Simulation summary

According to r2SCAN+rVV10, tetragonal (P4mm) KNbO₃(001) sandwiched between short-circuited Ag(001) electrodes (17 cation planes thick, ending in NbO2, fcc Ag strained to fit the film, abrupt single-domain model, polarity named as it started, at the interface that the polarization points toward) (remark: not checked against measurements; the film lost most of its polarization as it relaxed) has a distance from the film's outermost cations to the electrode's first plane of 2.71 Å, a buckling of the electrode's first plane of 0.00 Å, a Bader charge of the nearer half of the electrode of 0.62 e/nm², a mean Bader charge of the film's outermost O of -1.21 e and a greatest height of the film's O beyond its outermost cations of 0.23 Å.

According to r2SCAN+rVV10, tetragonal (P4mm) PbTiO₃(001) sandwiched between short-circuited Pt(001) electrodes (17 cation planes thick, ending in TiO2, at -2% biaxial strain, fcc Pt strained to fit the film, abrupt single-domain model, at the interface that the polarization points away from) (remark: not checked against measurements) has a distance from the film's outermost cations to the electrode's first plane of 2.46 Å, a buckling of the electrode's first plane of 0.00 Å, a Bader charge of the nearer half of the electrode of 2.20 e/nm², a mean Bader charge of the film's outermost O of -1.08 e and a greatest height of the film's O beyond its outermost cations of 0.41 Å.

At the r2SCAN+rVV10 level, a shorted capacitor of tetragonal (P4mm) KNbO3 (001) between SrO-ended SrVO3(001) electrodes (17 cation planes thick, ending in NbO2, cubic perovskite SrVO3 strained to fit the film, abrupt single-domain model, at the interface that the polarization points toward) (remark: not checked against measurements) shows a distance from the film's outermost cations to the electrode's first plane of 2.05 Å, a buckling of the electrode's first plane of 0.08 Å, a Bader charge of the nearer half of the electrode of 0.54 e/nm², a mean Bader charge of the film's outermost O of -1.29 e and a greatest height of the film's O beyond its outermost cations of 0.11 Å.

According to r2SCAN+rVV10, a shorted capacitor of tetragonal (P42/nmc) HfO2 (100) between W(110) electrodes (8 cation planes thick, clamped to the polar phase's lattice, pseudocubic indices, fourfold axis in the plane along the polar phase's long axis, bcc W strained to fit the film, abrupt single-domain model, at the narrower of its two interfaces) (remark: not checked against measurements) has a distance from the film's outermost cations to the electrode's first plane of 2.66 Å, a buckling of the electrode's first plane of 0.26 Å, a Bader charge of the nearer half of the electrode of 1.97 e/nm², a mean Bader charge of the film's outermost O of -1.27 e and a greatest height of the film's O beyond its outermost cations of 1.17 Å.

According to r2SCAN+rVV10, a shorted capacitor of polar (Pca21) HfO2 (001) between RhAl(110) electrodes (8 cation planes thick, CsCl-type RhAl strained to fit the film, abrupt single-domain model, polarization counted from cubic fluorite, at the interface that the polarization points toward) (remark: not checked against measurements) has a distance from the film's outermost cations to the electrode's first plane of 2.54 Å, a buckling of the electrode's first plane of 0.42 Å, a Bader charge of the nearer half of the electrode of -0.61 e/nm², a mean Bader charge of the film's outermost O of -1.34 e and a greatest height of the film's O beyond its outermost cations of 0.68 Å.

At the r2SCAN+rVV10 level, an MFM capacitor at V = 0 (film: Pca21 Hf₀.₅Zr₀.₅O₂ (001), both electrodes: Mo (110)) (8 cation planes thick, ordered alloy, bcc Mo strained to fit the film, abrupt single-domain model, polarization counted from cubic fluorite, with 1/2 O removed and 1/2 F added for each outermost cation at its top interface, polarized toward the top interface, at the interface that the polarization points toward) (remark: not checked against measurements) shows a distance from the film's outermost cations to the electrode's first plane of 2.57 Å, a buckling of the electrode's first plane of 0.34 Å, a Bader charge of the nearer half of the electrode of -1.10 e/nm², a mean Bader charge of the film's outermost F of -0.80 e, a mean Bader charge of the film's outermost O of -1.27 e and a greatest height of the film's F beyond its outermost cations of 0.42 Å.

According to r2SCAN+rVV10, a shorted capacitor of monoclinic (P21/c) ZrO2 (001) between Si-ended CoSi2(001) electrodes (8 cation planes thick, clamped to the polar phase's lattice, twofold axis a along the polar phase's long axis, fluorite-type CoSi2 strained to fit the film, abrupt single-domain model, at the narrower of its two interfaces) (remark: not checked against measurements; the film reconstructed here) has a distance from the film's outermost cations to the electrode's first plane of 2.62 Å, a buckling of the electrode's first plane of 0.13 Å, a Bader charge of the nearer half of the electrode of 2.73 e/nm², a mean Bader charge of the film's outermost O of -1.50 e and a greatest height of the film's O beyond its outermost cations of 0.99 Å.

According to r2SCAN+rVV10, a short-circuited Ti(0001)/wurtzite GaN(0001)/Ti(0001) capacitor (8 cation planes thick, hcp Ti strained to fit the film, single domain, at the interface that the polarization points toward) (remark: not checked against measurements; an electrode reconstructed; an interface reacted; the film reconstructed here) has a distance from the film's outermost cations to the electrode's first plane of 2.06 Å, a buckling of the electrode's first plane of 3.38 Å, a Bader charge of the nearer half of the electrode of 18.97 e/nm², a mean Bader charge of the film's outermost N of -1.71 e and a greatest height of the film's N beyond its outermost cations of 3.28 Å.

According to r2SCAN+rVV10, a shorted capacitor of wurtzite Al0.67Sc0.33N (0001) between Si-ended NiSi2(111) electrodes (8 cation planes thick, ordered alloy with zigzag chains of the rarer cation, fluorite-type NiSi2 strained to fit the film, abrupt single-domain model, at the interface that the polarization points toward) (remark: not checked against measurements) has a distance from the film's outermost cations to the electrode's first plane of 2.40 Å, a buckling of the electrode's first plane of 0.17 Å, a Bader charge of the nearer half of the electrode of -3.98 e/nm², a mean Bader charge of the film's outermost N of -2.22 e and a greatest height of the film's N beyond its outermost cations of -0.50 Å.

According to r2SCAN+rVV10, a short-circuited LaNiO₃(001)/Hf₀.₅Zr₀.₅O₂(001)/LaNiO₃(001) capacitor with a polar Pca2_1 film and LaO-terminated electrodes (8 cation planes thick, ordered alloy, cubic perovskite LaNiO3 strained to fit the film, abrupt single-domain model, polarization counted from cubic fluorite, at the interface that the polarization points toward) (remark: not checked against measurements; the electrode is strained by up to 6.2%; an electrode reconstructed) has a distance from the film's outermost cations to the electrode's first plane of 1.92 Å, a buckling of the electrode's first plane of 1.39 Å, a Bader charge of the nearer half of the electrode of -1.62 e/nm², a mean Bader charge of the film's outermost O of -1.35 e and a greatest height of the film's O beyond its outermost cations of 0.88 Å.

According to r2SCAN+rVV10, an MFM capacitor at V = 0 (film: Pca21 Hf₀.₅Zr₀.₅O₂ (001), both electrodes: W (110)) (8 cation planes thick, ordered alloy, at -1% biaxial strain, bcc W strained to fit the film, abrupt single-domain model, polarization counted from cubic fluorite, at the interface that the polarization points away from) (remark: not checked against measurements) has a distance from the film's outermost cations to the electrode's first plane of 2.82 Å, a buckling of the electrode's first plane of 0.23 Å, a Bader charge of the nearer half of the electrode of 3.28 e/nm², a mean Bader charge of the film's outermost O of -1.26 e and a greatest height of the film's O beyond its outermost cations of 1.49 Å.

At the r2SCAN+rVV10 level, an MFM capacitor at V = 0 (film: Pca21 Hf₀.₅Zr₀.₅O₂ (111), both electrodes: Ru (0001)) (6 cation planes thick, ordered alloy, hcp Ru strained to fit the film, abrupt single-domain model, polarization counted from cubic fluorite, with Al in place of all the outermost cations and 1/2 O removed for each outermost cation at its top interface, polarized toward the top interface, at the interface that the polarization points toward) (remark: not checked against measurements) shows a distance from the film's outermost cations to the electrode's first plane of 2.41 Å, a buckling of the electrode's first plane of 0.11 Å, a Bader charge of the nearer half of the electrode of -1.61 e/nm², a mean Bader charge of the film's outermost O of -1.36 e and a greatest height of the film's O beyond its outermost cations of 1.01 Å.

At the r2SCAN+rVV10 level, a short-circuited NiAl/PbTiO₃/NiAl (001) heterostructure with Ni-terminated NiAl and with PbTiO₃ in the tetragonal P4mm phase (17 cation planes thick, ending in TiO2, CsCl-type NiAl strained to fit the film, abrupt single-domain model, at the interface that the polarization points toward) (remark: not checked against measurements) shows a distance from the film's outermost cations to the electrode's first plane of 1.78 Å, a buckling of the electrode's first plane of 0.00 Å, a Bader charge of the nearer half of the electrode of 0.36 e/nm², a mean Bader charge of the film's outermost O of -1.22 e and a greatest height of the film's O beyond its outermost cations of -0.15 Å.

At the r2SCAN+rVV10 level, a shorted capacitor of wurtzite AlN (0001) between Pt(111) electrodes (10 cation planes thick, fcc Pt strained to fit the film, abrupt single-domain model, at the interface that the polarization points away from) (remark: not checked against measurements; an electrode reconstructed) shows a distance from the film's outermost cations to the electrode's first plane of 2.64 Å, a buckling of the electrode's first plane of 0.35 Å, a Bader charge of the nearer half of the electrode of 1.25 e/nm², a mean Bader charge of the film's outermost N of -1.94 e and a greatest height of the film's N beyond its outermost cations of 0.53 Å.

At the r2SCAN+rVV10 level, ferroelectric orthorhombic (Pca2_1) HfO₂(111) sandwiched between short-circuited N-terminated VN(111) electrodes (6 cation planes thick, rock-salt VN strained to fit the film, abrupt single-domain model, polarization counted from cubic fluorite, at the interface that the polarization points toward) (remark: not checked against measurements; the electrode is strained by up to 7.3%; an electrode reconstructed) shows a distance from the film's outermost cations to the electrode's first plane of 3.20 Å, a buckling of the electrode's first plane of 2.61 Å, a Bader charge of the nearer half of the electrode of -1.48 e/nm², a mean Bader charge of the film's outermost O of -1.28 e and a greatest height of the film's O beyond its outermost cations of 1.43 Å.

At the r2SCAN+rVV10 level, a polar Pca2_1 ZrO₂(001) slab between the O faces of two RuO₂(100) electrodes shorted together (8 cation planes thick, rutile RuO2 strained to fit the film, abrupt single-domain model, polarization counted from cubic fluorite, polarity named as it started, at the interface that the polarization points toward) (remark: not checked against measurements; the film's middle turned into the tetragonal phase; an electrode reconstructed; the film reconstructed here) shows a distance from the film's outermost cations to the electrode's first plane of 1.54 Å, a buckling of the electrode's first plane of 0.84 Å, a Bader charge of the nearer half of the electrode of -1.60 e/nm², a mean Bader charge of the film's outermost O of -1.11 e and a greatest height of the film's O beyond its outermost cations of 1.47 Å.